DFT results

Crystal  Space group  Method  Result
lanthanum iridium bromide (La₄Ir₂Br)  R-3m  r²SCAN+rVV10  4p orbital population per Br atom (occupied states) 5.4; occupied Br 4p band centre relative to EF -5.83 eV
iron cobalt platinum silicide (Fe₄CoPtSi₂)  P-4m2  DFT (r2SCAN)  3p orbital population per Si atom (occupied states) 3.2; occupied Si 3p band centre relative to EF -5.02 eV
lanthanum tin arsenide (La₄SnAs₂)  I-42d  r²SCAN+rVV10  5p orbital population per Sn atom (occupied states) 2.9; occupied Sn 5p band centre relative to EF -1.58 eV; 4s orbital population per As atom (occupied states) 1.5; occupied As 4s band centre relative to EF -10.58 eV; 4p orbital population per As atom (occupied states) 3.7; occupied As 4p band centre relative to EF -2.74 eV
C₁₂H₁₂CoN₄O₄  C2/c  r²SCAN+rVV10  3d orbital population per Co atom (occupied states) 7.2; Co 3d-band center vs. VBM (occupied states) -1.83 eV; 2p orbital population per C atom (occupied states) 2.5; C 2p-band center vs. VBM (occupied states) -5.90 eV; 2p orbital population per O atom (occupied states) 4.6; O 2p-band center vs. VBM (occupied states) -5.01 eV